Simulation summary

[PBE+D3(BJ)] rock-salt RbH (Fm-3m), (110) surface, 6.3 Å film: EA = 1.1 eV
[PW91] wurtzite BeO (P63mc), (11-20) surface, 5.4 Å film: EA = 1.5 eV [expt.: BeO (P63mc): electron affinity = 1.5 eV]
[DFT (LDA)] HfSnS4 (Imma, no. 74), (110) slab, 7.8 Å film: EA = 5.6 eV
[DFT-PBEsol] cubic lithium sulfide, (110) slab, 4.0 Å film: EA = 1.8 eV
[DFT (LDA)] HfSn4S10 (C2/m, no. 12), 2D slab, 2 layers (remark: doubtful: the k-mesh, or the interpolation on it, may be too coarse): EA = 5.9 eV
[PBE0@PBE] Sn2SSe3 (P21/m, no. 11), 2D slab, 2 layers: EA = 4.7 eV
[PBE+D3] orthorhombic magnesium germanium nitride (Pna21, no. 33), (010) slab, 13.3 Å film: EA = 3.0 eV
[revPBE] Ge2Si (Imma, no. 74), (100) slab, 4.0 Å film, hydrogen-capped: EA = 2.7 eV
[DFT-PBE] matlockite (PbFCl) (P4/nmm, no. 129), (100) slab, 4.1 Å film: EA = 3.6 eV
[WC] SiGe2N4 (P21/m), (010) surface, 6.0 Å film: EA = 4.7 eV
[HSE03] HgMg3S3Se (P3m1, no. 156), (11-20) slab, 10.3 Å film: EA = 3.8 eV
[DFT-PBEsol] HgCd2S2Se (P3m1, no. 156), (11-20) slab, 6.3 Å film: EA = 4.3 eV
[DFT (LDA)] Ga3P2As (Cm, no. 8), (010) slab, 11.7 Å film: EA = 4.4 eV
[DFT-HSE06] CdHgS2 (R3m, no. 160), (11-20) slab, 4.2 Å film: EA = 3.9 eV
[AM05] In2GaAl2As5 (R3m, no. 160), (11-20) slab, 6.2 Å film: EA = 4.6 eV
[DFT-PBE] MgZnO2 (I41/amd, no. 141), (101) slab, 7.7 Å film: EA = 4.0 eV
[rVV10] corundum-type gallium oxide, (0001) slab, 6.7 Å film: EA = 4.3 eV [expt.: Ga2O3 (C2/m): electron affinity = 4 eV (approximate)]
[DFT-PBEsol] Pb2SeTe (P4mm, no. 99), (110) slab, 12.7 Å film: EA = 3.9 eV
[DFT-r2SCAN] MoSTe (P63mc, no. 186), 2D slab, 1 layer (remark: doubtful): EA = 3.3 eV
[HSE06@PBE] BNbO4 (I41/amd), (110) surface, 6.5 Å film: EA = 4.2 eV
[DFT (LDA)] tetragonal γ-lithium aluminate, (001) slab, 7.8 Å film: EA = 2.9 eV
[DFT (LDA)] chromium(III) oxychloride, 2D slab: EA = 5.0 eV
[DFT-PBEsol] W2MoS4Se2, sheet: EA = 3.8 eV
[WC] YInN2 (I41/amd, no. 141), (001) slab, 9.3 Å film: EA = 3.6 eV